According to HSE06 on r2SCAN geometries, an O atom (bonded to 3 In and 1 Ga; 2.79 Å from the defect) at an O vacancy (charge 0; the missing O was bonded to 2 In and 1 Ga; nearest metals In at 1.4 Å, In at 2.3 Å, Ga at 2.4 Å, In at 3.1 Å and Zn at 3.2 Å) in amorphous InGaZnO<sub>4</sub> quenched at 3 K/ps (remark: such values missed their lab check; a learned potential made the glass) has a ¹⁷O quadrupolar coupling constant C_Q of 4.21 MHz.
At the LAK on r2SCAN geometries level, an O atom (bonded to 3 In and 1 Ga; 3.99 Å from the defect) at interstitial H (charge +1; as a hydroxyl; nearest metals Ga at 2.5 Å, In at 2.5 Å, Ga at 2.7 Å, In at 2.7 Å and Ga at 3.0 Å) in amorphous In-Ga-O with In:Ga = 3:1 (remark: such values missed their lab check; a learned potential made the glass; includes a lasting rearrangement of the glass) shows a ¹⁷O quadrupolar coupling constant C_Q of 2.22 MHz.
According to r²SCAN, an O atom (bonded to 2 In and 2 Zn; 3.35 Å from the defect) at an O vacancy holding one H (charge -1; as H on metal; the missing O was bonded to 2 In and 1 Ga; nearest metals Ga at 2.0 Å, In at 2.4 Å, In at 2.4 Å, Zn at 3.1 Å and Ga at 3.1 Å) in amorphous mixed oxide of indium, gallium and zinc in the atomic proportions 2:1:3 (remark: such values missed their lab check; a learned potential made the glass; it may ionize in a larger cell; metals trap two of the electrons, and in HSE06 such forms are almost never as stable as charge +1; includes a lasting rearrangement of the glass) has a ¹⁷O quadrupolar coupling constant C_Q of 3.10 MHz and an electric field gradient asymmetry parameter of 0.51.
According to LAK on r2SCAN geometries, an O atom (bonded to 3 In and 1 Ga; 3.66 Å from the defect) at an O vacancy holding one H (charge -1; as H on metal; the missing O was bonded to 3 In and 1 Ga; nearest metals In at 1.6 Å, Ga at 1.7 Å, In at 2.4 Å, In at 2.4 Å and Ga at 3.6 Å) in amorphous In-Ga-O with In:Ga = 1:1 (remark: such values missed their lab check; a learned potential made the glass; metals trap two of the electrons, and in HSE06 such forms are almost never as stable as charge +1) has a ¹⁷O quadrupolar coupling constant C_Q of 2.22 MHz.
According to HSE06 on r2SCAN geometries, an O atom (bonded to 2 In and 1 Ga; 3.09 Å from the defect) at interstitial H (charge +1; as a hydroxyl; nearest metals Ga at 2.5 Å, In at 2.6 Å, Ga at 2.7 Å, In at 2.9 Å and Ga at 2.9 Å) in amorphous mixed oxide of indium, gallium and zinc in the atomic proportions 2:3:1 (remark: such values missed their lab check; a learned potential made the glass) has a ¹⁷O quadrupolar coupling constant C_Q of 4.62 MHz.
At the HSE06 on r2SCAN geometries level, an O atom (bonded to 3 Ga; 3.18 Å from the defect) at interstitial H (charge -1; as a hydroxyl; nearest metals Ga at 2.4 Å, In at 2.6 Å, Ga at 2.6 Å, Ga at 2.9 Å and In at 3.2 Å) in amorphous In-Ga-O with In:Ga = 1:5 (remark: such values missed their lab check; a learned potential made the glass; metals trap two of the electrons, and in HSE06 such forms are almost never as stable as charge +1; includes a lasting rearrangement of the glass) shows a ¹⁷O quadrupolar coupling constant C_Q of 6.79 MHz.
At the HSE06 on r2SCAN geometries level, an O atom (bonded to 1 In and 3 Ga; to 1 In and 2 Ga without the defect; 3.40 Å from the defect) at an O vacancy (charge 0; the missing O was bonded to 3 Ga; nearest metals Ga at 1.6 Å, Ga at 2.5 Å, Zn at 2.6 Å, Ga at 2.6 Å and Ga at 3.3 Å) in amorphous mixed oxide of indium, gallium and zinc in the atomic proportions 1:3:2 (remark: such values missed their lab check; a learned potential made the glass) shows a ¹⁷O quadrupolar coupling constant C_Q of 2.37 MHz.
At the HSE06 on r2SCAN geometries level, an O atom (neighbours Zn at 1.83 Å (which has 3 O), Zn at 1.90 Å (4 O), Zn at 1.98 Å (4 O); 2.98 Å from the defect) at an O vacancy (charge +2; the missing O was bonded to 4 Zn; nearest metals Zn at 1.9 Å, Zn at 2.1 Å, Zn at 2.4 Å, Zn at 3.0 Å and Zn at 3.3 Å) in amorphous Ga-Zn-O with Ga:Zn = 1:2 (remark: such values missed their lab check; a learned potential made the glass) shows a ¹⁷O quadrupolar coupling constant C_Q of -3.37 MHz and an electric field gradient asymmetry parameter of 0.58.